Computed values

t-platinum dibismuthide / DFT-PBEsol / density of states within about 0.2 eV of the Fermi energy: 0.401 states/eV per atom
HfTiSi2 (space group R-3m) / DFT-PBEsol / density of states within about 0.2 eV of the Fermi energy: 0.178 states/eV per atom / mean Fermi velocity ⟨vF⟩: 3.988 10⁵ m/s
TaMoSe2Te2 (space group P-6m2), +2.4% uniaxial strain along [1-100] / optB88-vdW / density of states within about 0.2 eV of the Fermi energy: 0.587 states/eV per atom / strain energy per atom: 5.137 meV atom⁻¹ / uniaxial tensile stress (negative in compression): 2.709 GPa
delta-TaN (space group Fm-3m) / PW91 / density of states within about 0.2 eV of the Fermi energy: 0.386 states/eV per atom / mean Fermi velocity ⟨vF⟩: 9.788 10⁵ m/s
W2GeSi3 (space group Amm2), -0.75% biaxial strain in the (001) plane / DFT-PBE (remark: doubtful) / density of states within about 0.2 eV of the Fermi energy: 0.120 states/eV per atom
rhombohedral GeSi5C2 (space group R3m), (0001) plane strained biaxially by +1% / GFN1-xTB (tight binding) (remark: doubtful: it relaxed to a cell whose proportions differ from the given one's by over 8%) / density of states within about 0.2 eV of the Fermi energy: 0.056 states/eV per atom / strain energy per atom: 1.687 meV atom⁻¹ / ⟨σ∥⟩ (tension positive): 1.882 GPa
rhombohedral CoBi2GeO6 (space group R3), (0001) plane strained biaxially by -0.75% / DFT-PBE / density of states within about 0.2 eV of the Fermi energy: 0.601 states/eV per atom / near-EF spin polarization: -99.99 % / maximum local spin moment: 2.484 μ_B
tetragonal CoAl2 (space group I4/mmm) / DFT-PBEsol / density of states within about 0.2 eV of the Fermi energy: 0.490 states/eV per atom / mean Fermi velocity ⟨vF⟩: 3.228 10⁵ m/s
trigonal Ge3Sn (space group P3m1) / DFT-r2SCAN / density of states within about 0.2 eV of the Fermi energy: 0.046 states/eV per atom
tetragonal CrMoN2 (space group P4/mmm) / LDA (VWN) / density of states within about 0.2 eV of the Fermi energy: 0.780 states/eV per atom / mean Fermi velocity ⟨vF⟩: 3.626 10⁵ m/s / near-EF spin polarization: 13.65 % / maximum local spin moment: 2.166 μ_B
cubic VRuSi (space group F-43m) / DFT-PBE / density of states within about 0.2 eV of the Fermi energy: 1.522 states/eV per atom / mean Fermi velocity ⟨vF⟩: 2.249 10⁵ m/s
trigonal VSiC2 (space group P3m1) / DFT-PBE / density of states within about 0.2 eV of the Fermi energy: 0.560 states/eV per atom / mean Fermi velocity ⟨vF⟩: 2.326 10⁵ m/s / near-EF spin polarization: -10.21 % / maximum local spin moment: 0.366 μ_B
monoclinic AlBNP (space group Cm), uniaxially strained by +0.5% along [001] / revPBE / density of states within about 0.2 eV of the Fermi energy: 0.131 states/eV per atom / strain energy per atom: 0.183 meV atom⁻¹ / uniaxial tensile stress (negative in compression): 1.072 GPa
hexagonal MoReS4 (space group P-6m2), under 1 GPa / PBE+D3(BJ) / density of states within about 0.2 eV of the Fermi energy: 0.535 states/eV per atom
tetragonal MnCoNi6 (space group P4/mmm), uniaxially strained by -1% along [001] / DFT-PBE / density of states within about 0.2 eV of the Fermi energy: 1.144 states/eV per atom / near-EF spin polarization: -65.01 % / maximum local spin moment: 3.283 μ_B / strain energy per atom: 0.488 meV atom⁻¹ / uniaxial tensile stress (negative in compression): -1.582 GPa
orthorhombic PbSiGe6 (space group Amm2), uniaxially strained by -1.6% along [010] / PBEsol+D3 (remark: doubtful: the k-mesh, or the interpolation on it, may be too coarse) / density of states within about 0.2 eV of the Fermi energy: 0.062 states/eV per atom
tetragonal MnPdPtCo (space group P4mm) / DFT (LDA) / density of states within about 0.2 eV of the Fermi energy: 1.487 states/eV per atom / mean Fermi velocity ⟨vF⟩: 2.124 10⁵ m/s / near-EF spin polarization: -16.22 % / maximum local spin moment: 3.033 μ_B
hexagonal V2NbN3 (space group P-6) / PBEsol+SOC / density of states within about 0.2 eV of the Fermi energy: 0.293 states/eV per atom
orthorhombic Hg2Cd2SeTe3 (space group Pmmm), cell parameters taken from Pb2Cd2SeTe3 / DFT (LDA) (remark: doubtful) / density of states within about 0.2 eV of the Fermi energy: 0.473 states/eV per atom
L21 Fe2CoGa (space group Fm-3m) / WC / density of states within about 0.2 eV of the Fermi energy: 1.136 states/eV per atom / mean Fermi velocity ⟨vF⟩: 2.743 10⁵ m/s / near-EF spin polarization: -58.06 % / maximum local spin moment: 2.191 μ_B
Au3InSb (space group P2/m) / PBE+D3 / density of states within about 0.2 eV of the Fermi energy: 0.351 states/eV per atom
orthorhombic TiHf2NbSi4 (space group Pmmm) / DFT-r2SCAN / density of states within about 0.2 eV of the Fermi energy: 0.482 states/eV per atom
cubic HfTiW4 (space group F-43m), +3% shear deformation between [001] and [110] / optB88-vdW / density of states within about 0.2 eV of the Fermi energy: 0.451 states/eV per atom
hexagonal yttrium disilicide, biaxially strained by +3% in the (0001) plane, cell otherwise fixed / PBEsol+SOC / density of states within about 0.2 eV of the Fermi energy: 0.593 states/eV per atom